1. SrNi2V2O8 (I41cd): r²SCAN+U (remark: without LO-TO splitting) ω_max(Γ) 934 cm⁻¹
2. MgCdTe2 (No. 115): hybrid DFT (HSE06) (remark: without LO-TO splitting) ω_max(Γ) 255 cm⁻¹
3. BaNb2O6 (Pmma): r²SCANh (remark: without LO-TO splitting) ω_max(Γ) 856 cm⁻¹
4. Ag2ZnSiO4 (No. 7): r²SCAN+rVV10 (remark: without LO-TO splitting) ω_max(Γ) 937 cm⁻¹
5. silver aluminum telluride (No. 122): HSEsol (remark: without LO-TO splitting) ω_max(Γ) 324 cm⁻¹
6. CaInO(BO3) (No. 62): DFT (r2SCAN) (remark: without LO-TO splitting) ω_max(Γ) 1366 cm⁻¹
7. MgZnTi2O6 (No. 146): r²SCANh (remark: without LO-TO splitting) ω_max(Γ) 724 cm⁻¹
8. PbTi2O6 (No. 60): r²SCANh (remark: without LO-TO splitting) ω_max(Γ) 842 cm⁻¹
9. yavapaiite-type BaGe(PO4)2 (C2/m): r²SCAN0 (remark: without LO-TO splitting) ω_max(Γ) 1241 cm⁻¹
10. beta-aluminum titanate: DFT (r2SCAN) (remark: without LO-TO splitting) ω_max(Γ) 896 cm⁻¹
11. Mn2O(BO3) (No. 14): r²SCAN+U (remark: without LO-TO splitting) ω_max(Γ) 1362 cm⁻¹
12. barium zincate (No. 152): B3LYP (remark: without LO-TO splitting) ω_max(Γ) 603 cm⁻¹